First-principles data

| Compound | System | Method | Remark | Optical (vertical) defect level for charge +2 → +1, referenced to the valence band edge of In₀.₅Ga₀.₅As [eV] | E_relax after vertical transition (+2 → +1) [eV] | Mass-weighted structural difference between the equilibrium geometries in charge states +2 and +1 [amu^½ Å] |
|---|---|---|---|---|---|---|
| As vacancy near the Al₂O₃/In₀.₅Ga₀.₅As(001) interface with As termination | 3.8 Å into the In0.5Ga0.5As from interface 1, the upper As-terminated (001) face of In0.5Ga0.5As against Al2O3, at a site bonded to 2 Ga + 2 In | HSE | one site in one model; one charge is only metastable; includes a wider rearrangement of the stack; this method missed its lab check; includes rebonding | 0.54 | 1.23 | 61.8 |